With transition-state theory on PBEsol, we obtain for a single adsorbed Ru atom at a B step on Ru(0001) with a triangular microfacet and an ordered Ag in every third edge site (remark: the same calculation in r2SCAN+rVV10 missed its lab check on barriers; the adatom is metastable, as it's lower once it enters or rearranges the surface; functionals disagree on its spin; the added element's arrangement is assumed) a step-edge diffusion hop rate per path along the lower side of the step at 25 °C of 2.8e-07 s⁻¹, a step-edge diffusion hop rate per path along the lower side of the step at 100 °C of 0.0017 s⁻¹, a step-edge diffusion hop rate per path along the lower side of the step at 250 °C of 35 s⁻¹ and a step-edge diffusion hop rate per path along the lower side of the step at 400 °C of 8600 s⁻¹.

With ωB97M-V/SMD//B3LYP-D4, we obtain for the aqueous cleavage of the Sn-O bond of Sn(OH)3-OIn(OH)2(H2O) (a cluster model of an oxide of In, Ga, Zn or Sn, such as IGZO or ITO) by HF (1 M etchant, 3 more waters treated explicitly, bond from the metal to the incoming group forms first) (remark: this method missed its lab check; the change with temperature is unreliable; the metal has fewer neighbors than in many solids, so may react far more easily than its film; the metal may hold too few waters; ωB97M-V's barriers on metals are below measured ones; forms with a further bridge, which can be much lower, were left out) a Gibbs free energy barrier at 80 °C (largest rise from the reactants or any preceding minimum) of 53.5 kJ/mol and a log10 k (Eyring, per bond, k in s⁻¹, 80 °C, 1 M etchant) of 4.9.

With rev-vdW-DF2 with spin-orbit coupling, we obtain for a 5-layer stack of WS2 in AbA BcB CaC BcB AbA stacking (stacking written from the bottom layer up, anion sites capitalized) (remark: not checked against measurements) a conduction band minimum at 0.53 of the way along Γ–K relative to the top vacuum level of -4.323 eV, a fraction of the CBM state localized on layer 1 from the bottom of 16 %, a fraction of the CBM state localized on layer 2 from the bottom of 24 %, a fraction of the CBM state localized on layer 3 from the bottom of 20 %, a fraction of the CBM state localized on layer 4 from the bottom of 24 % and a fraction of the CBM state localized on layer 5 from the bottom of 16 %.

Calculations on interstitial O in InGaZnO4 (P2/m) (Ga and Zn ordered in rows, charge 0, on the O site with 1 Ga at 1.94 Å and 3 In at 2.21 to 2.23 Å, atom: O with 2 Ga at 1.87 to 1.90 Å and 1 Zn at 1.97 Å, 4.7 Å from the defect) with r²SCAN ΔSCF (remark: such values missed their lab check) yield an O 1s XPS chemical shift vs. the equivalent site in the defect-free crystal of -0.21 eV, an O 1s core-level binding energy shift relative to the average over O sites in the perfect crystal of 0.06 eV, an initial-state term of ΔE_B(O 1s) (defective minus perfect crystal, same site) of -0.25 eV and a core-hole screening component of the oxygen 1s XPS chemical shift vs. the same crystallographic site in the defect-free crystal of 0.04 eV.

Calculations on the gas-phase ligand exchange AlH(CH3)2 + AlH3 → AlH2(CH3) + AlH2(CH3) with ωB97M-V//ωB97X-D3(BJ) (remark: not checked against measurements) yield a 298 K reaction enthalpy of -0.1 kJ/mol, a Gibbs free energy change for the reaction at 100 °C and 1 bar of -6.0 kJ/mol, a Gibbs free energy change for the reaction at 200 °C and 1 bar of -7.6 kJ/mol, a Gibbs free energy change for the reaction at 300 °C and 1 bar of -9.2 kJ/mol and a Gibbs free energy change for the reaction at 400 °C and 1 bar of -10.8 kJ/mol.

With ωB97M-V//ωB97X-D3(BJ), we obtain for gaseous NiCl(OMe2) (name: chloro(dimethyl ether)nickel) (remark: not checked against measurements) an adiabatic ionisation energy of 7.64 eV.

Calculations on the Sb_Hf defect in ordered Hf₀.₅Zr₀.₅O₂ (P-1) (alloy with ordered site occupancies) with DD-RSH-CAM (remark: this method missed its lab check) yield a max. stable charge state q of 1 e and a lowest stable charge state of -1 e.

With rev-vdW-DF2//r²SCAN+rVV10, we obtain for NH adsorbed on α-cristobalite SiO2(101) with 4.9 single silanols per nm² (coverage 0.61 per nm², reacted: NH2 (with H from the surface, on O)) (remark: the same calculation in r2SCAN+rVV10 missed its lab check; other products may be lower) a ΔE_ads, reactive, from the gas phase (exothermic < 0) of -2.25 eV.